Crystal	Case	Theory	Remark	Core-level Si 2p binding-energy shift (relative to the mean line inside the 4H-SiC without the defect) [eV]
SiO2 on 4H-SiC(11-20)	Si atom (bonded to 2 O at 1.62 to 1.84 Å and 2 C at 1.85 to 1.87 Å; 1.9 Å from the defect's centre; 0.7 Å into the 4H-SiC from the interface) at a C vacancy (charge +2; 0.8 Å into the 4H-SiC from the interface) in a stack	HSE06 ΔSCF	atoms' shifts narrowly missed their lab check; one small model of the interface; atoms move off their sites; the frozen core made Si's shifts 12% too large in test molecules	2.84